DFT-r2SCAN gives interstitial C near the interface of SiO2 on the polar faces of 4H-SiC (6.8 Å into the 4H-SiC from interface 1, the Si face, (0001), of 4H-SiC against SiO2, bonded to 1 C + 2 Si at charge +2, bonded to 1 C + 3 Si at charge -2) (remark: one site in one model; a lower state of another sort isn't counted; the same calculation in HSE06 missed its lab check) a (+2/+1) charge transition level above the VBM of 4H-SiC of 0.62 eV. HISS gives a Si dangling bond (backed by three C) with N in place of the Si near the interface of Al2O3 on 4H-SiC(0001) (0.9 Å from the Al2O3/4H-SiC(0001) Si-face interface (interface 1), on the 4H-SiC side) (remark: one site in one model; one charge is only metastable; the same calculation in HSE06 missed its lab check) a (+2/+1) charge transition level above the VBM of 4H-SiC of -0.25 eV.